Computed values

| formula | space group | theory | result |
|---|---|---|---|
| Ba2LaWO6 | C2/m, No. 12 | r²SCAN+U shifted to the HSE06 gap | refractive index at 589 nm (at 22° from a) 2.24; refractive index at 589 nm (at 44° from b) 2.32; refractive index at 589 nm (at 46° from c) 2.34 |
| Ba5V2O4S8 | Cmce | r²SCAN shifted to the HSE06 gap | refractive index at 589 nm (along a) 2.66; refractive index at 589 nm (along b) 2.38; refractive index at 589 nm (along c) 2.21 |